DFT results

With LAK on r²SCAN geometries, we obtain for a Ga atom (bonded to 4 O; 3.44 Å from the defect) at interstitial H (charge +1; as a hydroxyl; nearest metals In at 2.7 Å, In at 2.7 Å, Ga at 2.8 Å, In at 2.8 Å and In at 2.9 Å) in indium gallium oxide (amorphous, 1 In per 1 Ga) (remark: such values missed their lab check; a learned potential made the glass; includes a lasting rearrangement of the glass) a C_Q(⁷¹Ga) of -19.7 MHz.
With HSE06 on r²SCAN geometries, we obtain for a Ga atom (bonded to 5 O at 1.87 to 1.97 Å) in amorphous In-Ga-Zn oxide (In:Ga:Zn = 2:2:1) (defect-free, quenched sample 6) (remark: such values missed their lab check; a learned potential made the glass) a C_Q(⁷¹Ga) of 16.9 MHz.
With LAK on r²SCAN geometries, we obtain for a Ga atom (bonded to 4 O and 1 H; to 5 O without the defect; 1.78 Å from the defect) at an O vacancy holding one H (charge -1; as H on metal; the missing O was bonded to 3 Ga; nearest metals Ga at 1.8 Å, Ga at 1.9 Å, Ga at 2.4 Å, Ga at 3.3 Å and Ga at 3.6 Å) in Ga₂O₃ in the amorphous state (remark: such values missed their lab check; a learned potential made the glass; metals trap two of the electrons, and in HSE06 such forms are almost never as stable as charge +1) a C_Q(⁷¹Ga) of 10.5 MHz.
With r2SCAN, we obtain for a Ga atom (bonded to 4 O at 1.85 to 1.92 Å) (the higher in coupling of 2 such) in amorphous phase of In-Ga-Zn-O with 4:2:3 cation stoichiometry (defect-free, melt-quenched sample 2) (remark: such values missed their lab check; a learned potential made the glass) a C_Q(⁷¹Ga) of 15.8 MHz and a quadrupolar asymmetry parameter ηQ of 0.68.
Calculations on a Ga atom (bonded to 4 O; 3.69 Å from the defect) at an O vacancy (charge +2; the missing O was bonded to 1 In, 1 Ga and 2 Zn; nearest metals Zn at 2.4 Å, In at 2.4 Å, Zn at 2.6 Å, Ga at 2.8 Å and Ga at 3.6 Å) in amorphous phase of In-Ga-Zn-O with 1:1:2 cation stoichiometry with LAK on r²SCAN geometries (remark: such values missed their lab check; a learned potential made the glass; includes a lasting rearrangement of the glass) yield a C_Q(⁷¹Ga) of -21.2 MHz.
Calculations on a Ga atom (bonded to 5 O; 3.53 Å from the defect) at an O vacancy holding one H (charge -1; as H on metal; the missing O was bonded to 3 In; nearest metals In at 1.6 Å, In at 2.1 Å, In at 2.2 Å, Ga at 2.9 Å and Ga at 3.5 Å) in amorphous InGaZnO₄ generated with a cooling rate of 3 K/ps with LAK on r²SCAN geometries (remark: such values missed their lab check; a learned potential made the glass; metals trap two of the electrons, and in HSE06 such forms are almost never as stable as charge +1) yield a C_Q(⁷¹Ga) of -11.9 MHz.
Calculations on a Ga atom (bonded to 5 O; to 4 O without the defect; 3.83 Å from the defect) at an O vacancy holding one H (charge -1; as H on metal; the missing O was bonded to 2 In and 2 Zn; nearest metals Zn at 1.9 Å, In at 1.9 Å, Zn at 2.3 Å, In at 2.6 Å and Zn at 3.7 Å) in amorphous phase of In-Ga-Zn-O with 2:1:3 cation stoichiometry with LAK on r²SCAN geometries (remark: such values missed their lab check; a learned potential made the glass; it may ionize in a larger cell; metals trap two of the electrons, and in HSE06 such forms are almost never as stable as charge +1; the sign means little, as η is near 1) yield a C_Q(⁷¹Ga) of -9.3 MHz.
With LAK on r²SCAN geometries, we obtain for a Ga atom (bonded to 4 O; to 5 O without the defect; 2.27 Å from the defect) at an O vacancy (charge 0; the missing O was bonded to 1 In and 3 Ga; nearest metals In at 1.8 Å, Ga at 1.9 Å, Ga at 2.3 Å, Ga at 2.3 Å and Ga at 3.2 Å) in amorphous In-Ga oxide (In:Ga = 1:2) (remark: such values missed their lab check; a learned potential made the glass) a C_Q(⁷¹Ga) of -18.0 MHz.
Calculations on a Ga atom (bonded to 4 O; 3.59 Å from the defect) at interstitial H (charge -1; as H on metal; nearest metals In at 1.8 Å, Zn at 2.0 Å, In at 2.8 Å, Ga at 2.9 Å and Zn at 3.2 Å) in amorphous phase of In-Ga-Zn-O with 1:3:2 cation stoichiometry with LAK on r²SCAN geometries (remark: such values missed their lab check; a learned potential made the glass; usually not the lowest form at this charge) yield a C_Q(⁷¹Ga) of 9.4 MHz.
With r2SCAN, we obtain for a Ga atom (bonded to 4 O; 2.42 Å from the defect) at interstitial H (charge +1; as a hydroxyl; nearest metals Ga at 2.4 Å, Ga at 2.4 Å, Ga at 2.7 Å, Ga at 2.8 Å and Ga at 3.2 Å) in amorphous phase of In-Ga-Zn-O with 1:2:1 cation stoichiometry (remark: such values missed their lab check; a learned potential made the glass; includes a lasting rearrangement of the glass) a C_Q(⁷¹Ga) of 19.9 MHz and a quadrupolar asymmetry parameter ηQ of 0.40.
With LAK on r²SCAN geometries, we obtain for a Ga atom (bonded to 4 O; 3.46 Å from the defect) at an O vacancy (charge +2; the missing O was bonded to 2 In and 1 Ga; nearest metals In at 2.3 Å, Ga at 2.4 Å, In at 2.4 Å, In at 2.7 Å and Ga at 3.5 Å) in amorphous In-Ga-Zn oxide (In:Ga:Zn = 2:1:1) (remark: such values missed their lab check; a learned potential made the glass; includes a lasting rearrangement of the glass) a C_Q(⁷¹Ga) of 17.9 MHz.
Calculations on a Ga atom (bonded to 5 O at 1.87 to 2.16 Å) in amorphous Ga-Zn oxide (Ga:Zn = 5:1) (defect-free, quenched sample 1) with r2SCAN (remark: such values missed their lab check; a learned potential made the glass) yield a C_Q(⁷¹Ga) of 15.7 MHz and a quadrupolar asymmetry parameter ηQ of 0.46.